Simulation summary

Crystal, Space group, Method, ΔE_f [eV per atom]
triclinic Ag₄F₇Na, P1, DFT (r2SCAN), -1.55
tetragonal La₂S₂ScTe₂, I4/mmm, r²SCAN+rVV10, -2.04